First-principles data

r2SCAN meta-GGA predicts that the (013) TiAsTe surface in Immm (Te-terminated, with Ti, As and Te beneath) has a half the trace of the surface stress tensor (tensile positive) of 1.2 N/m.
HSE06 hybrid DFT gives a defect pair of a Ca atom occupying a Ga lattice site and a N vacancy defect (Ca_{Ga}–v_{N}) in GaN a net magnetic moment of the defect with charge +2 of 0 Bohr magnetons, a net magnetic moment of the defect with charge +1 of 1 Bohr magnetons and a net magnetic moment of the defect with charge 0 of 0 Bohr magnetons.
HSE06 hybrid DFT gives a defect pair of a B atom occupying a C lattice site and a P atom occupying a C lattice site (B_{C}–P_{C}) in 4H-SiC a (+1/0) CTL above the VBM of 0.41 eV and a (+1/0) CTL below the CBM of 2.73 eV.
r²SCAN+rVV10 with HSE06 band edges gives a W vacancy defect (v_{W}) in W₃Te₂Se₄ in P6̄m2 (1a site at x = 0, y = 0, z = 0, growth conditions giving the lowest defect formation energy) a charge-state +2 formation energy (E_F at the VB maximum) of 1.54 eV, a charge-state +1 formation energy (E_F at the VB maximum) of 1.64 eV, a charge-state 0 formation energy (E_F at the VB maximum) of 2.05 eV, a charge-state -1 formation energy (E_F at the VB maximum) of 2.80 eV and a charge-state -2 formation energy (E_F at the VB maximum) of 3.94 eV.
r²SCAN with HSE06 band edges gives Ti on Pb's site in PbTiO3 in C2/c (in the growth that favours it most) a formation energy (E_F = E_g/2) of 1.30 eV.
r2SCAN meta-GGA gives the (100) Sc₃RuZn₂ surface in P4/mmm (terminated by a half layer of Sc, with RuZn₂ beneath) a WF of 3.15 eV.
r²SCAN with HSE06 band edges predicts that a Mg atom occupying a La lattice site (Mg_{La}) in LaAgOTe in P4/nmm has a (0/−1) CTL above the VBM of 0.03 eV and a (0/−1) CTL below the CBM of 2.37 eV.
r2SCAN meta-GGA predicts that the (100) Mo₂As₃ surface in C2/m (As-terminated, with As and As beneath) has a half the trace of the surface stress tensor (tensile positive) of 2.3 N/m.